First-principles data

Within r²SCAN, CaSc2Cu9 intermetallic (R-3m, #166) is found to have an interband ε_2 at 0.5 eV of 133, an interband ε_2 at 0.75 eV of 61, an interband ε_2 at 1 eV of 39, an interband ε_2 at 1.25 eV of 24, an interband ε_2 at 1.5 eV of 18 and an interband ε_2 at 2 eV of 12.
Rb3ScBi2 intermetallic (Ibam, #72) was studied in r2SCAN+rVV10, where its minimum Sc–Bi interatomic distance equals 2.95 angstrom and its minimum Rb–Bi interatomic distance equals 3.68 angstrom.
Within r2SCAN+rVV10, Ga2SbOCl7 (P21/m) is found to have a stiffness coefficient c44 of 6.7 GPa, a stiffness coefficient c55 of 6.8 GPa, a stiffness coefficient c66 of 7.7 GPa, a stiffness coefficient c15 of 0.0 GPa, a stiffness coefficient c25 of -2.4 GPa and a stiffness coefficient c35 of -5.1 GPa.
Sc8C3NS4 (R-3m) was studied in r²SCAN, where its average net Bader charge per Sc atom equals 1.77 e, its average net Bader charge per C atom equals -2.18 e, its average net Bader charge per N atom equals -1.93 e and its average net Bader charge per S atom equals -1.42 e.